Calculated properties

Task: estimate the HSE06 on r²SCAN geometries result for an In atom (with a share of the trapped electrons; neighbours O at 2.13, 2.16, 2.22 and 2.28 Å; nearest metal In at 2.94 Å; 2.8 Å from the defect) at interstitial H (charge -1; as a hydroxyl; nearest metals Zn at 2.3 Å, In at 2.5 Å, In at 2.8 Å, Zn at 2.8 Å and Ga at 3.1 Å) in amorphous In-Ga-Zn oxide (In:Ga:Zn = 1:1:2) (remark: such values missed their lab check, which had only other elements; a learned potential made the glass; it may ionize in a larger cell; metals trap two of the electrons, and in HSE06 such forms are almost never as stable as charge +1; includes a lasting rearrangement of the glass).
Answer: C_Q(¹¹⁵In) 179 MHz and EFG asymmetry parameter η 0.28

Q: What does HSE06 on r²SCAN geometries give for an In atom (bonded to 5 O at 2.01 to 2.26 Å) in non-crystalline In–Ga–Zn oxide with [In]:[Ga]:[Zn] = 3:1:2 (defect-free, quenched sample 4) (remark: such values missed their lab check, which had only other elements; a learned potential made the glass)?
A: The C_Q(¹¹⁵In) is -409 MHz.

Task: estimate the r2SCAN result for an In atom (bonded to 5 O; 3.78 Å from the defect) at interstitial H (charge +1; as a hydroxyl; nearest metals Zn at 2.5 Å, Zn at 2.6 Å, Zn at 2.6 Å, Zn at 2.7 Å and Zn at 2.7 Å) in indium zinc oxide (amorphous, 1 In per 1 Zn) (remark: such values missed their lab check, which had only other elements; a learned potential made the glass; the structure isn't a minimum in HSE06; includes a lasting rearrangement of the glass).
Answer: C_Q(¹¹⁵In) -251 MHz and EFG asymmetry parameter η 0.19

Task: estimate the r2SCAN result for an In atom (bonded to 5 O at 2.10 to 2.27 Å) in low-density amorphous InGaZnO4 (5.53 g/cm³) (defect-free, quenched sample 4) (remark: such values missed their lab check, which had only other elements; a learned potential made the glass).
Answer: C_Q(¹¹⁵In) 255 MHz and EFG asymmetry parameter η 0.56

Q: What does HSE06 on r²SCAN geometries give for an In atom (with a share of the trapped electrons; neighbours O at 2.08, 2.10 and 2.15 Å; nearest metal In at 2.86 Å; 1.48 Å from the defect) at an O vacancy (charge 0; the missing O was bonded to 3 In; nearest metals In at 1.5 Å, In at 1.9 Å, In at 2.9 Å, In at 3.5 Å and In at 3.7 Å) in non-crystalline In–Ga–Zn oxide with [In]:[Ga]:[Zn] = 4:1:1 (remark: such values missed their lab check, which had only other elements; a learned potential made the glass; the structure isn't a minimum in HSE06)?
A: The C_Q(¹¹⁵In) is 167 MHz and the EFG asymmetry parameter η is 0.34.

Q: What does HSE06 on r²SCAN geometries give for an In atom (bonded to 6 O at 2.07 to 2.31 Å) in non-crystalline In–Ga–Zn oxide with [In]:[Ga]:[Zn] = 2:2:1 (defect-free, quenched sample 2) (remark: such values missed their lab check, which had only other elements; a learned potential made the glass)?
A: The C_Q(¹¹⁵In) is 160 MHz.

Task: estimate the HSE06 on r²SCAN geometries result for an In atom (bonded to 6 O at 2.13 to 2.40 Å) in indium zinc oxide (amorphous, 1 In per 2 Zn) (defect-free, quenched sample 1) (remark: such values missed their lab check, which had only other elements; a learned potential made the glass; the sign means little, as η is near 1).
Answer: C_Q(¹¹⁵In) -153 MHz

Task: estimate the LAK on r²SCAN geometries result for an In atom (bonded to 5 O at 2.09 to 2.18 Å) in amorphous In-Ga-Zn oxide (In:Ga:Zn = 5:1:3) (defect-free, quenched sample 1) (remark: such values missed their lab check, which had only other elements; a learned potential made the glass).
Answer: C_Q(¹¹⁵In) 284 MHz